Computed values

* TiSi2C3(11-20) (P3m1), 9.4 Å thick film: LDA (remark: doubtful: it includes the strain energy of another functional's geometry) E_surf 2.48 J/m²